MgNb2Pt9 (space group P4/mmm); SevenNet-l3i5 (machine-learned potential); volume per atom 16.0 A^3/atom